DFT results

A metal with a share of the trapped electrons at an O vacancy (charge 0) in InGaZnO$_4$ (amorphous, low density, 4.75 g/cm³) was studied in r²SCAN ΔSCF (remark: not checked against measurements; a learned potential made the glass; some sites aren't minima in HSE06; some sites include a lasting rearrangement of the glass), where its avg. ΔBE(Ga 2p) (16 Ga sites, vs. mean Ga BE of the defect-free film) equals -0.44 eV, its lowest shift in Ga 2p core-electron binding energy (ΔCEBE) among 16 gallium sites, measured from the gallium mean in the defect-free film equals -0.93 eV, its Ga 2p core-level binding energy shift relative to the Ga average in the defect-free film (maximum over 16 sites where the atom is Ga) equals -0.04 eV, its site-to-site variation (1σ) in the Ga 2p core-level shift across the 16 sites where the atom in question is Ga equals 0.30 eV, its avg. ΔBE(In 3d) (32 In sites, vs. mean In BE of the defect-free film) equals -0.25 eV and its lowest shift in In 3d core-electron binding energy (ΔCEBE) among 32 indium sites, measured from the indium mean in the defect-free film equals -1.04 eV.

The reaction H* + H* → H2(g) (recombinative desorption) at the two atoms of one dimer (Si-H and Si-H) on otherwise clean Si(001)-2×1, strained by +3.0% in its plane (2.51 nm² cell) was studied in RPBE//r²SCAN+rVV10 (remark: r2SCAN+rVV10 missed its lab check on barriers), where its barrier height equals 2.33 eV and its reverse activation energy from the adsorbed products equals 0.55 eV.

HNMe2 adsorbed on α-cristobalite SiO2(101) with 4.9 single silanols per nm² (0.61 intact molecules per nm²) was studied in RPA+rSE@PBEsol//r²SCAN+rVV10 (remark: the same calculation in CCSD(T)-corrected RPA+rSE missed its lab check), where its adsorption energy, negative when adsorption is favourable equals -0.84 eV.

Within r²SCAN + spin-orbit coupling + Boltzmann transport with a constant mean free path, the copper niobium telluride CuNbTe$_2$ (space group P2$_1$/m) (r2SCAN-relaxed structure, b < a < c) (remark: not checked against measurements) is found to have a Δρ$_⊥$/ρ$_0$ (orbital, averaged over three axes, Bλ = 100 T·nm) of 1.4 %, a Δρ$_⊥$/ρ$_0$ (orbital, averaged over three axes, Bλ = 1000 T·nm) of 56 %, an orbital Δρ/ρ (B ∥ I, three-axis average, Bℓ = 100 T nm) of 0.66 % and an orbital Δρ/ρ (B ∥ I, three-axis average, Bℓ = 1000 T nm) of 22 %.

Within RPBE ΔSCF on r²SCAN+rVV10 geometries, a C atom (bonded to 3 H and N; C-N 1.40 Å; one of 3 alike) of intact adsorbed Al(NMe2)3 on 0.25 ML O(hcp)/Ru(0001)-(2×2) (surface concentration Γ = 0.99 nm⁻²) (remark: not checked against measurements) is found to have a core-level C 1s binding-energy shift (relative to C bonded to 3 H and N in gaseous Al(NMe2)3, after adding the adsorbate-free surface's work function) of -0.96 eV.

Within RPBE on r²SCAN geometries, manganese diffusion via vacancies in Ni-Al compound NiAl (space group Pm$\bar{3}$m) (replacing nickel, with a nickel-site vacancy as its partner) (remark: not checked against measurements) is found to have a solute–vacancy binding energy (positive = attractive) of 0.05 eV.

Within transition-state theory on rev-vdW-DF2//r²SCAN+rVV10, the reaction O-[C3H9Si]* + MoO2Cl2 → O-MoOCl2(O[C3H9Si])* at a full inhibitor layer of (dimethylamino)trimethylsilane (bound by SiMe3(NMe2) + H* → SiC3H9* + C2H7N; 2.5 per nm²), less one molecule per cell, on amorphous HfO2 with 6.7 OH per nm² (1.19 nm² cell, gas at 10 Pa) (remark: not checked against measurements; one patch of a glass that a learned potential made; with estimated vibrations) is found to have a log10(k/s⁻¹) from the adsorbed state at 400 °C of -1.8.

Ru$_{\mathrm{i}}$ in sapphire (Al$_2$O$_3$) (M$_{tot}$ = 0 μ_B at q = +2, M$_{tot}$ = 1 μ_B at q = +1) was studied in HISS, where its ΔQ (+2/+1) equals 1.59 amu^½ Å and its max. atomic displacement, +2/+1 equals 0.19 Å.

Within PBEsol on rescaled r²SCAN geometries (VASP), B_Ga at the (110) APB in gallium phosphide GaP (space group F$\bar{4}$3m) (after in-plane rigid-body translation from the ideal configuration, in the 0 charge state) (remark: not checked against measurements; the reference site may not be converged) is found to have a ΔE$_{seg}$ (site adjacent to the fault plane, nearest position, negative = segregation favored) of -0.131 eV.

Within DFT (r2SCAN), an O atom (bonded to 2 In and 2 Zn; 3.51 Å from the defect) at an O vacancy (charge +2; the missing O was bonded to 1 In and 3 Zn; nearest metals Zn at 2.4 Å, Zn at 2.4 Å, Zn at 2.4 Å, In at 2.6 Å and Zn at 3.1 Å) in amorphous In-Ga-Zn-O (In:Ga:Zn = 1:1:4) (remark: not checked against measurements; a learned potential made the glass; includes a lasting rearrangement of the glass; without the cell's charged background, about 0.2 eV higher per unit of positive charge; with the core hole its sign may differ) is found to have an O 1s BE shift (initial state only) vs. mean O BE of the defect-free film of 0.81 eV and an initial-state oxygen 1s core-electron binding energy minus that of the same atom without the defect of 0.36 eV.

Within non-spin-polarized r²SCAN+rVV10//rev-vdW-DF2 in VASP, the elementary step CH$_3$CH$_2$CHCH$_2$* + * → CH$_3$CHCHCH$_2$* + H* on Rh(211) (remark: the same calculation in rev-vdW-DF2 missed its lab check; these minima needn't be the lowest) is found to have a ΔE‡_fwd relative to the local minimum adjoining the TS on the reactant side of 0.036 eV and a reverse E$_a$ from the product-side minimum next to the TS of 0.513 eV.